First-principles data

| compound | space group | case | functional | result | experiment |
|---|---|---|---|---|---|
| diamond cubic Si | Fd-3m | (001) surface, 13.7 Å film, hydrogen-capped | DFT-PBE | theoretical band gap 1.0 eV | bulk Si (cubic, Fd-3m): band gap = 1.12 eV (298 K) |
| cubic BaSnO3 | Pm-3m | neutral Sn vacancy, 40-atom cell, from the pure elements | SevenNet-l3i5 (machine-learned potential) | defect formation energy 9.4 eV | - |
| Cs2LaYZn2Te6 | C2/m | - | PET-MAD-S 1.6 (machine-learned potential) | volume 38 Å³/atom | - |
| Zn4Te3Se | P-43m | - | rev-vdW-DF2 | hole mass (harmonic mean over directions) 0.158 m_e | - |
| ordered Hf0.5Ti0.5Ge | No. 38 | - | DFT (LDA) | lattice constant a 7.421 Å; lattice constant b 3.759 Å; lattice constant c 4.719 Å; density 9.377 g/cm³; mean distance to the nearest neighbour 2.614 Å; shortest distance between two atoms 2.581 Å | - |
| Na4H3F(110) | No. 123 | 11.8 Å thick | DFT-PBEsol | ionization energy 4.3 eV | - |
| Heusler Ni2MnIn(110) | - | 8.4 Å thick | RPBE | density of states within about 0.2 eV of the Fermi level 0.661 states/eV per atom; spin polarisation near the Fermi level -19.91 %; largest spin moment on one atom 3.988 μB | - |
| ordered Al0.125In0.125Ga0.75N | No. 8 | - | DFT-PBEsol | volume 12 Å³/atom | - |
| Fe2CoNi | No. 123 | - | MACE-MPA-0 (machine-learned potential) | bulk modulus 151 GPa | - |
| WTiSi2 | Pmm2 | neutral W vacancy, 32-atom cell, from the pure elements | PET-OMat-S (machine-learned potential) | defect formation energy 1.4 eV | - |
| ordered In0.5Ga0.5AlSe3 | No. 6 | - | DFT-PBEsol | lattice constant a 6.135 Å; lattice constant b 3.836 Å; lattice constant c 10.98 Å; density 4.579 g/cm³; mean distance to the nearest neighbour 2.403 Å; β of the conventional cell 90.14 ° | - |
| hexagonal graphite (C) | - | free-standing 2D crystal, 2-layer-thick film | r2SCAN+rVV10 | cleavage energy 0.4 J/m2 | - |